First-principles data

| crystal | symmetry | case | method | remark | result |
|---|---|---|---|---|---|
| otherwise adsorbate-free Si(001)-(2×1) slab containing rebonded SB steps | - | reaction PH2* → PH* + H* (decomposition of an adsorbed fragment; the group's H moves to a surface Si atom that is three or more bonds from its site, and its P atom bonds to a surface Si atom that is bonded to its site) at two neighbouring rebonded atoms at a step's foot (Si-PH2 and Si-H), 4.73 nm² slab cell | rev-vdW-DF2//r2SCAN+rVV10 | r2SCAN+rVV10 missed its lab check on barriers; a bare dimer is flat rather than buckled in some state; a spin crossing wasn't calculated; its electronic state is in doubt; the steps were kept buckled, though a level form with spins is lower in some methods | reaction barrier 1.09 eV; activation energy of the reverse reaction 1.46 eV |
| interstitial O in the Pd(111) subsurface | - | least tightly bound of 3 adsorbed O per cell (5.0 per nm²), incorporated at its most favorable site up to 2.15 Å into the slab, with the others kept on the surface | rev-vdW-DF2 | - | vertical position of O above the clean surface's outermost atoms -0.30 angstrom; nearest-neighbor O–Pd distance 1.90 angstrom; distance from O to its nearest O neighbor in the adlayer 3.84 angstrom; net Bader charge of O -0.74 e |
| silicon dangling bond back-bonded to three O atoms with an S atom added, near the interface of SiO2 on silicon(110) | - | 4.3 angstroms inside the SiO2 (amorphous) from interface 2 | HISS | one site in one model; a lower structure may be missing; the same calculation in HSE06 missed its lab check | ε(0/-1) − E_VBM, Si 0.94 eV |
| grain-boundary diffusion of Co along the (11-21)[1-100] symmetric tilt boundary of hcp Ru | - | - | r²SCAN | this method missed its lab check | diffusion activation energy along [1-100], including any defect formation 3.20 eV; diffusion activation energy along [11-2-6], including any defect formation 3.20 eV; change in diffusion activation energy from bulk to boundary (direction of lowest activation energy) -1.60 eV; Qgb,min − Q_bulk + E_seg -1.99 eV |
| In_1 on Rh(100) | - | - | r2SCAN+rVV10 | the program warned about an electronic state | distance to the closest Rh atom at the energetically most favorable site 2.70 angstrom; vertical adatom height in the most favourable adsorption site, referenced to the clean surface's outermost atom 1.91 angstrom; net Bader charge at the lowest-energy adsorption site 0.48 e; adatom spin moment magnitude (Hirshfeld) at the preferred adsorption site 0.00 μB |
| O-atom transfer Pt(CH2CHCH2)2(g) + N2O(g) → PtO(CH2CHCH2)2(g) + N2(g) | - | - | transition-state theory with Eckart tunneling on CCSD(T)//ωB97X-D3(BJ) | the same calculation in ωB97M-V missed its lab check on rates; a far lower saddle may exist; its basis overbinds saddles with such heavy atoms, so the barrier is probably too low | log10(k∞/cm³ molecule⁻¹ s⁻¹) at 100 °C -38.0; log10(k∞/cm³ molecule⁻¹ s⁻¹) at 200 °C -32.5; log10(k∞/cm³ molecule⁻¹ s⁻¹) at 300 °C -28.9; log10(k∞/cm³ molecule⁻¹ s⁻¹) at 400 °C -26.4 |
| the reactant complex of the gas-phase protolysis W(CH3)4(NH2)2 + NH3 → W(CH3)3(NH2)3 + CH4 | - | singlet | ωB97X-D3(BJ) | - | entropy change from the isolated reactants at 298 K and 1 bar -162.6 J/(mol K); q_Hirshfeld (first reactant fragment) -0.26 e |
| HfF4(100) | - | reaction Hf* + 4 F* + 4 NH3(g) → Hf vacancy + Hf(NH2)4(g) + 4 HF(g) at a top Hf atom (originally bonded to 6 F), 1.52 nm² cell | ωB97M-V//r2SCAN+rVV10 | r2SCAN+rVV10 missed its lab check on which materials etch | net reaction energy per atom removed 8.52 eV |
| diffusion of the interstitial B along the Σ3 (112)[1-10] symmetric tilt grain boundary in CsCl-type NiAl | - | - | RPBE | not checked against measurements | Em along [1-10] 1.30 eV; Em along [11-1] 1.59 eV; lowest-direction migration energy relative to bulk 1.13 eV; migration barrier in the easiest direction minus the bulk's, plus the segregation energy -0.48 eV |
| rutile GeO2 | - | Sb-vacancy pair (SbGe–VGe), charge -2, spin 1/2, about C1 symmetry, nucleus: Ge with 6 O at 1.74 to 1.96 Å, 1.91 Å from the atom with the most spin | r2SCAN on HSE06 geometries | the isotropic part lacks core polarization | isotropic ⁷³Ge hyperfine constant 11.6 MHz; b(⁷³Ge) (hyperfine tensor with A∥ = a + 2b) 0.28 MHz |
| individual boron adatom on the surface of monolayer 1T-SnS2 | - | - | HSE06//r2SCAN+rVV10 | the same calculation in r2SCAN+rVV10 missed its lab check on barriers; the program warned about an electronic state; may depend on the cell and k-mesh | hopping diffusion barrier E_hop along the lowest-barrier direction 2.299 eV |
| amorphous In-Ga-Zn oxide (In:Ga:Zn = 3:1:2) | - | O atom (bonded to 1 In, 1 Ga and 1 Zn; 2.93 Å from the defect) at an O vacancy with one H 3.6 Å away (charge -1; as H on metal; the missing O was bonded to 3 In and 1 Ga; the metals nearest to the vacant site are Zn at 1.5 Å, Ga at 1.6 Å, In at 2.5 Å, Zn at 2.8 Å and Zn at 3.5 Å) | r²SCAN | not checked against measurements; a learned potential made the glass; it may ionize in a larger cell; metals trap two of the electrons, and in HSE06 such forms are almost never as stable as charge +1; without the cell's charged background, about 0.2 eV higher per unit of positive charge; with the core hole its sign may differ | ΔEB(O 1s, initial state) with respect to the pristine-film O average -0.08 eV; initial-state O 1s core-level binding energy shift relative to the same atom in the defect-free structure -0.24 eV |
| cubic GaAs | - | N-Si pair (NAs–SiGa), lowest-energy configuration for each charge state | HSE06 | - | ΔV_rel (q = -1, EF = EV) -25.5 Å^3; trace of the relaxation volume tensor for q = -1, EF at the CBM -44.4 Å^3; (dE_f/dε_∥)_min over orientations, (001) biaxial strain, tension positive, q = -1, EF = E_VBM 106 meV/%; upper bound over defect orientations of the formation energy change per unit tensile biaxial strain in the (001) plane, charge -1, Fermi level at VBM 185 meV/%; minimum ∂E_form/∂ε over orientations, uniaxial tension along [110] with lateral relaxation, charge state -1, Fermi level at Ev -25 meV/%; maximum strain derivative of the defect formation energy over orientations, uniaxial tension along [110], charge state -1, Fermi level at the VBM 129 meV/% |
| the reaction PtCl2(CO)2* → PtCl2(CO)* + CO* on Si-terminated PtSi(011) (axes b < a < c) precovered with 5.7 I per nm² | - | 1.58 nm² cell | rev-vdW-DF2 | this method missed its lab check on clean surfaces' barriers; the surface itself rearranges; it may split as it lands; the layer rearranges into a higher form than its reference, and a lower one may exist; getting through the layer probably has a higher barrier; only an estimate, as no saddle converged | ETS − EIS, with the adsorbed reactant as initial state 1.36 eV |
| ZrCp(NMe2)3 adsorbed on amorphous Al2O3 with 7.2 F per nm² | - | coverage 0.45 per nm², intact | HSE06-D3//r2SCAN+rVV10 | not checked against measurements; one small patch, and a learned potential made the glass; the surface is metastable, as it has a lower form; a bond of the surface opens | electronic adsorption energy ΔE_ads, exothermic negative -2.48 eV |
| diamond-cubic Ge | Fd-3m | Te on Ge's site, neutral | PBEsol (partly with r2SCAN force constants) + T-matrix and Boltzmann transport | the same calculation in r2SCAN missed its lab check; from a small supercell, whose images affect the defect strongly; the host's gap nearly or wholly closes in this functional; the force constants are rough | defect concentration for a 10% reduction in lattice thermal conductivity at room temperature 1.6e+19 cm^-3; defect concentration for a 50% reduction in lattice thermal conductivity at room temperature 2.8e+20 cm^-3 |
| rocksalt MgO | - | Sc-vacancy pair (ScMg–VMg), charge +1, spin 1, about C2v symmetry, nucleus: O with 5 Mg at 2.12 to 2.23 Å, with the most spin, mean of 2 alike | PBEsol on HSE06 geometries | HSE06, which gave the structure, may spread the hole too far | Fermi contact hyperfine coupling a_iso of ¹⁷O -11.4 MHz; anisotropic part b of the ¹⁷O hyperfine interaction (A∥ = a_iso + 2b) -32.6 MHz; ¹⁷O quadrupole coupling constant -7.52 MHz; atomic spin population (Voronoi partitioning) 0.483 electrons |
| the reaction Ti(CH3)2Cp2* → Ti(CH2)(CH3)Cp2* + H* on Si-terminated C54-TiSi2(111) precovered with 2.8 (Cp) per nm² | - | 1.82 nm² cell | harmonic transition-state theory on r2SCAN+rVV10//rev-vdW-DF2 | the same calculation in rev-vdW-DF2 missed its lab check on clean surfaces' barriers; the layer rearranges into a higher form than its reference, and a lower one may exist; any barrier to entering the layer is left out; may be too fast, as any rise to the separated fragments isn't counted | log10 of the reactive uptake coefficient at 300 °C, excluding site blocking by the layer -7.7 |
| CF adsorbed on hydroxylated anatase TiO2(001), with 4.7 terminal OH per nm² | - | coverage 0.78 per nm², intact | r2SCAN+rVV10 | a self-trapped state could be lower; the gap nearly closes, so it's sensitive to the cell and method; the real surface's reconstruction is left out; at best metastable, as a reacted form is lower in r2SCAN+rVV10; a bond of the surface opens | shortest bond from adsorbate C to surface Ti 2.23 angstrom; shortest bond from adsorbate C to surface O 1.22 angstrom; largest Δd(C-F) on adsorption 0.077 angstrom |
| perovskite CaTiO3 supercell of 8 formula units with 1 Ti replaced by Zn and 1 O removed | - | most favorable arrangement found, cell and ions relaxed, space group P1, pseudo-cubic axes with a ≤ b ≤ c, monodomain fixed-strain response at 0 K | LDA | the same calculation in r2SCAN+rVV10 missed its lab check; the cell is polar, so this may be a frozen ferroelectric's response; r2SCAN+rVV10 overestimates undoped CaTiO3's permittivity | mean static relative permittivity 103; εa(0) 76.8; static κ along the b axis 115; static relative permittivity along the c axis 116 |
| amorphous SiO2 structure of typical density obtained via bond-switching moves | - | reaction Si-O + HBr → Si-Br + H-O of one molecule with one Si-O bond, for one representative 1.61 Å Si–O bond, attacked Si coordinated by 4 O, leaving O by 2 Si, Si–O–Si angle 146° | r2SCAN+rVV10 | barely checked against measurements; the glass is a bond-switching model; probably about 0.2 eV too low, to judge by coupled cluster on molecules; the attacked bond doesn't fully break | barrier height ΔE‡ relative to the infinitely separated molecule and glass 2.09 eV; barrier height from the molecule's lowest-energy configuration adjacent to the bond 1.00 eV |
| non-crystalline In-Ga oxide of metal composition In:Ga = 3:1 | - | O atom (neighbours Ga at 1.93 Å (which has 4 O), In at 2.11 Å (5 O), In at 2.21 Å (6 O), In at 2.24 Å (6 O)), quenched sample no. 5, free of defects | LAK ΔSCF on r2SCAN geometries | not checked against measurements; a learned potential made the glass | O 1s core-level binding energy shift relative to the O average in the defect-free film 0.76 eV |
| SiMe3(NMe2) adsorbed on bare ZrN(100) | - | coverage 0.73 per nm², intact | rev-vdW-DF2 | - | shortest bond from adsorbate N to surface Zr 2.63 angstrom |
| Ge dangling bond, two Ge and one Si backbonds, near the SiO2/Si0.25Ge0.75(001) interface with relaxed Si0.25Ge0.75 | - | 0.5 Å into the Si0.25Ge0.75 from interface 2, total charge 0, reaction: Ge• + HF → Ge-F + H | HSE06 | one path at one site in one model; the released atom ends up bonded, not free; not checked against measurements | forward reaction barrier 1.27 eV; reverse reaction barrier 1.37 eV; EFS − EIS -0.10 eV |